Computed values

Al3NPAs in P3m1, under 8 GPa pressure / r²SCAN0 / volume per atom 16.2 Å^3/atom
AsNS2F6 in C2/m, under 1 GPa pressure / rVV10 / volume per atom 14.9 Å^3/atom
InTl2CsCl6 in R3 / PET-OMat-S (machine-learned potential) / volume per atom 36.9 Å^3/atom
CoMnYGe2 in F222 / r2SCAN / volume per atom 16.9 Å^3/atom
Zn3AuPt2 in P4/mmm, under 3 GPa pressure / PBEsol / volume per atom 14.2 Å^3/atom
Al2GaNP2 in Cm / r2SCAN / volume per atom 16.5 Å^3/atom
Ag4ScY in C2/m / OFR2 / volume per atom 19.4 Å^3/atom
CdSb2 in I4122, +0.75% isotropic strain within the (110) plane / r2SCAN / volume per atom 32.5 Å^3/atom